Simulation summary

compound & space group & system & method & remark & result \\
\hline
wurtzite GaN & P63mc & Pt on Ga's site, net spin 1 μB at charge +2 and 2 μB at charge +1 & DFT-HSE06 & such values missed their lab check & E(q = +2, R$_{eq}$ of q = +1) − E(q = +2, R$_{eq}$ of q = +2) 0.50 eV; Huang–Rhys factor in charge state +2, starting from the geometry of charge state +1 13; effective mode energy in charge state +2, one-dimensional +2/+1 configuration coordinate 32 meV; E(q = +1, R$_{eq}$ of q = +2) − E(q = +1, R$_{eq}$ of q = +1) 0.55 eV; Huang–Rhys factor in charge state +1, starting from the geometry of charge state +2 14; effective mode energy in charge state +1, one-dimensional +2/+1 configuration coordinate 33 meV \\
interstitial H in amorphous In-Ga-O with an In/Ga atomic ratio of 1/5 & - & E$_F$ = E$_{CBM}$, μ = ½E(H$_2$) & DFT-r2SCAN & a learned potential made the glass; not checked against measurements; some of its traps are shallow in r2SCAN, and may ionise in a larger cell & site-to-site variation (standard deviation) of ΔH$_f$ for the defect with charge -1 0.34 eV \\